First-principles data

Task: estimate the r2SCAN meta-GGA result for BaH8La2 [Immm].
Answer: electric field gradient V_zz at Ba -4.37 ×10²¹ V/m², asymmetry parameter of the electric field gradient at Ba 0.82, size of the Ba NMR quadrupolar coupling C_Q 24.9 MHz, max. NQR freq. (Ba) 13.8 MHz, electric field gradient V_zz at La -5.73 ×10²¹ V/m² and asymmetry parameter of the electric field gradient at La 0.09